- monoclinic titanium carbide (Ti6C5) (C2/m), (110) face, 4.4 Å thick film: DFT-PBEsol density of states N(E) averaged over approximately E_F ± 0.2 eV 0.778 states/eV per atom
- Ni2SiO4 spinel, Ni-site W (W_Ni), W doping level: 25%: r²SCAN+rVV10 (remark: doubtful: differences from other cells or methods may come from unequal k-meshes, smearings or other settings) highest spin moment of any atom 1.608 Bohr magnetons
- ZrMn6AlInSn4 (P-6m2): DFT-r2SCAN density of states N(E) averaged over approximately E_F ± 0.4 eV 0.602 states/eV per atom, spin polarization around the Fermi energy -36.02 %, highest spin moment of any atom 3.684 Bohr magnetons, ΔH_mix relative to ZrMn6AlSn5 (P-6m2) and ZrMn6AlIn5 (P-6m2) -15.11 meV atom⁻¹
- RuIn3 intermetallic, (100) thin film, about 10 Å thick, with thallium in place of the outermost indium: DFT-HSE06 (remark: doubtful: this k-mesh is coarse for a metal) work function Φ 4.0 eV